At the r2SCAN+U level, Li₂NiO₃ in C2/c, No. 15 shows a density of 4.27 g/cm3 and an E_compound − E_competing phases of 90 meV atom⁻¹.

At the DFT-r2SCAN level, Mg₃BiN in Pm-3m, No. 221 shows a density of 5.79 g/cm3, an E_compound − E_competing phases of -12 meV atom⁻¹ and an atomisation energy per atom of 3.08 eV/atom.

At the r2SCAN+rVV10 level, Na₁₈LiSr₂Mg₁₉RhBi₁₉ in P1, No. 1 shows a density of 5.02 g/cm3, an E_compound − E_competing phases of 49 meV atom⁻¹, an atomisation energy per atom of 2.42 eV/atom and a N(E_F) of 0.04 per eV per atom.

At the DFT-r2SCAN level, Gd₈AuGa₇O₂₄ in P-1, No. 2 shows a density of 8.35 g/cm3, an E_compound − E_competing phases of 80 meV atom⁻¹ and an atomisation energy per atom of 5.86 eV/atom.

At the DFT-r2SCAN level, AgPd₃O₆ in Cmmm, No. 65 shows a density of 7.60 g/cm3, an atomisation energy per atom of 3.71 eV/atom and a N(E_F) of 0.203 per eV per atom.

According to DFT-r2SCAN, GdLu₇Mo₁₂O₄₈ in P1, No. 1 has a density of 4.99 g/cm3, an E_compound − E_competing phases of 12 meV atom⁻¹ and an atomisation energy per atom of 6.20 eV/atom.

At the DFT-r2SCAN level, CaMg2AsP in P2/c shows a density of 2.89 g/cm3, an E_compound − E_competing phases of 2 meV atom⁻¹ and an atomisation energy per atom of 3.50 eV/atom.

According to optB86b-vdW, Na2Li7Sb3 in P-3m1 has a density of 3.37 g/cm3 and an E_compound − E_competing phases of 3 meV atom⁻¹.